Simulation summary

[HSE03] Y4Pt4Ga (C2/m): calculated band gap = 0.0 eV
[WC] cubic Cs₂I₆Se (Fm3̄m, #225) (remark: doubtful): hole mass (harmonic mean over directions) = 0.829 m_e
[MACE-MPA-0 (machine-learned potential)] trigonal GaNb₆Pd (P3̄, #147): volume = 17 Å³ per atom
[r2SCAN meta-GGA] orthorhombic Si₆TaV₂ (C222, #21), +3% (001) biaxial strain: density of states within about 0.2 eV of the Fermi level = 0.414 states/eV per atom, energy relative to the unstrained cell = 28.77 meV/atom, mean in-plane stress, positive in tension = 10.91 GPa
[r2SCAN+D3(BJ)] InGaS3 (Cmc21): volume = 22 Å³ per atom
[AM05] tetragonal AlGa₆Mg (P4/mmm, #123), 10 GPa: density of states within about 0.2 eV of the Fermi level = 0.344 states/eV per atom
[PBEsol+DMFT] PdCrSe4 (P2/m): largest lasting moment of a d shell in the paramagnet = 3.036 μB, largest instantaneous moment of a d shell = 3.302 μB
[HSE06 hybrid DFT] K2H4CoSe2O10 (P-1), on the lattice of K2H4CoS2O10: largest spin moment on one atom = 2.716 μB, median energy of the optical transitions = 14.43 eV
[r2SCAN meta-GGA] rhombohedral O₆ScTi₂V (R3, #146), R3 ordering, 100% unlike pairs: volume = 11 Å³ per atom
[DFT (PBEsol)] CaFe2B2 (I4/mmm): density of states within about 0.4 eV of the Fermi level = 0.717 states/eV per atom, shear modulus (Hill average) = 62.69 GPa, Young's modulus (Hill average) = 152.5 GPa, highest zone-centre vibration of the computed cell = 655.3 cm⁻¹, largest spin moment on one atom = 0.793 μB, magnetocrystalline anisotropy (positive for an easy axis) = 0.006 meV/atom
[r2SCAN meta-GGA] rhombohedral AgLaO₂ (R3̄m, #166): calculated band gap = 3.3 eV
[vdW-DF2] tetragonal ordered Mg₁.₅Cd₀.₅SnO₃ (P4mm, #99) (remark: doubtful: it includes the strain energy of another functional's geometry): formation energy = -1.9 eV per atom
[PET-OMat-S (machine-learned potential)] cubic LuMn₆Se₈ (Fm3̄m, #225), +1% uniaxial deformation along [111] (remark: not the ground state): volume = 30 Å³ per atom
[DFT (PBEsol)] monoclinic CoKSe₂ (C2/c, #15) (remark: not the ground state): calculated band gap = 0.0 eV
[TM] MgPbZnSe3 (P3m1) (remark: doubtful: the cell isn't fully relaxed): electron effective mass = 0.24 electron masses
[DFT-LDA] orthorhombic Au₅Ta (Cmmm, #65): density of states within about 0.2 eV of the Fermi level = 0.716 states/eV per atom